First-principles data

According to DFT-r2SCAN, a complex of H with a Si dangling bond (back-bond atoms: Ge, O, Si) near the interface of HfO2/SiO2 on Si0.75Ge0.25(001) held at the in-plane lattice constant of Si (d = 0.6 Å into Si0.75Ge0.25, measured from interface 1 (SiO2 on the upper (001) face of Si0.75Ge0.25)) (remark: one site in one model; a lower structure may be missing; the same calculation in HSE06 missed its lab check) has a binding energy (positive if bound) relative to interstitial H 6.6 Å into the Si0.75Ge0.25 (Fermi level at the VBM of Si0.75Ge0.25) of 2.45 eV, a binding energy (positive if bound) relative to interstitial H 6.6 Å into the Si0.75Ge0.25 (Fermi level at mid-gap of Si0.75Ge0.25) of 2.73 eV and a binding energy (positive if bound) relative to interstitial H 6.6 Å into the Si0.75Ge0.25 (Fermi level at the CBM of Si0.75Ge0.25) of 2.47 eV.